GGA-PBEsol run on BAlSb2 (R3m) finished: bulk modulus K = 67 GPa